Crystal & Space group & Theory & Remark & Result & lab value \\
\hline
fredrikssonite (Mg2MnO5B) & - & r²SCAN+U and HSE06 & - & ε_inf 3.45; lattice contribution to the static dielectric constant 5.44; RI 1.86; refractive index anisotropy (Δn) 0.192; optical reflectivity at photon energies below Eg 0.090; electronic polarizability 9.16 Å³ per formula unit & refractive index = 1.86 (fredrikssonite, at 589 nm, middle principal value) \\
Ca5SeS4 & No. 12 & hybrid DFT (HSE06) & - & ε_inf 4.54; RI 2.13; refractive index anisotropy (Δn) 0.004; optical reflectivity at photon energies below Eg 0.131; electronic polarizability 30.6 Å³ per formula unit & - \\
AgMnSe2O8 & No. 12 & hybrid DFT (HSE06) & - & ε_inf 3.59; RI 1.89; refractive index anisotropy (Δn) 0.093; optical reflectivity at photon energies below Eg 0.095; electronic polarizability 17.8 Å³ per formula unit & - \\
BiAgO2 & No. 11 & r²SCAN and r²SCAN+rVV10 & - & ε_inf 5.92; lattice contribution to the static dielectric constant 15.5; RI 2.43; refractive index anisotropy (Δn) 0.231; optical reflectivity at photon energies below Eg 0.174; electronic polarizability 10.3 Å³ per formula unit & - \\
MgCd3O4 & Cmmm & DFT (r2SCAN) & - & ε_inf 4.96; lattice contribution to the static dielectric constant 13.7; RI 2.23; refractive index anisotropy (Δn) 0.011; optical reflectivity at photon energies below Eg 0.145; electronic polarizability 13.3 Å³ per formula unit & - \\
CoO2 & C2/m & r²SCAN+U+rVV10 and HSE06 & - & ε_inf 8.23; lattice contribution to the static dielectric constant 3.44; RI 2.87; refractive index anisotropy (Δn) 1.484; optical reflectivity at photon energies below Eg 0.233; electronic polarizability 5.02 Å³ per formula unit & - \\
InSiSe3 & No. 12 & hybrid DFT (HSE06) & - & ε_inf 7.43; RI 2.73; refractive index anisotropy (Δn) 0.289; optical reflectivity at photon energies below Eg 0.215; electronic polarizability 20.6 Å³ per formula unit & - \\
WBiSbO6 & No. 5 & hybrid DFT (HSE06) & - & ε_inf 5.00; RI 2.24; refractive index anisotropy (Δn) 0.071; optical reflectivity at photon energies below Eg 0.146; electronic polarizability 17.4 Å³ per formula unit & - \\
Gd2MoO6 & I41/acd & r²SCAN and HSE06 & - & ε_inf 4.12; lattice contribution to the static dielectric constant 11.3; RI 2.03; refractive index anisotropy (Δn) 0.002; optical reflectivity at photon energies below Eg 0.116; electronic polarizability 14.6 Å³ per formula unit & - \\
CuAgLa2O2S2 & No. 115 & DFT (r2SCAN) & has imaginary modes & ε_inf 6.39; RI 2.53; refractive index anisotropy (Δn) 0.127; optical reflectivity at photon energies below Eg 0.187; electronic polarizability 22.0 Å³ per formula unit; highest polar LO phonon frequency 549 1/cm & - \\
NaBaCe2(CO3)4F & P63/mmc & hybrid DFT (HSE06) & - & ε_inf 2.97; RI 1.72; refractive index anisotropy (Δn) 0.212; optical reflectivity at photon energies below Eg 0.071; electronic polarizability 24.4 Å³ per formula unit & - \\
Co4Cu3LaO12 & No. 204 & r²SCAN+U & - & ε_inf 9.54; lattice contribution to the static dielectric constant 4.16; RI 3.09; refractive index anisotropy (Δn) 0.000; optical reflectivity at photon energies below Eg 0.261; electronic polarizability 32.3 Å³ per formula unit & - \\
InLa3S6 & No. 18 & DFT (r2SCAN) & - & ε_inf 6.97; lattice contribution to the static dielectric constant 12.1; RI 2.64; refractive index anisotropy (Δn) 0.068; optical reflectivity at photon energies below Eg 0.203; electronic polarizability 38.7 Å³ per formula unit & - \\
Al3Li4Si3O12Cl & No. 218 & DFT (r2SCAN) & - & ε_inf 2.36; lattice contribution to the static dielectric constant 2.73; RI 1.54; refractive index anisotropy (Δn) 0.000; optical reflectivity at photon energies below Eg 0.045; electronic polarizability 22.3 Å³ per formula unit & - \\
Cs2CoSiO4 & Cmc21 & r²SCAN+U and HSE06 & - & ε_inf 2.88; lattice contribution to the static dielectric constant 5.02; RI 1.70; refractive index anisotropy (Δn) 0.041; optical reflectivity at photon energies below Eg 0.067; electronic polarizability 13.7 Å³ per formula unit & - \\
Y3NiAlS7 & P63 & hybrid DFT (HSE06) & - & ε_inf 6.32; RI 2.51; refractive index anisotropy (Δn) 0.040; optical reflectivity at photon energies below Eg 0.186; electronic polarizability 37.3 Å³ per formula unit & - \\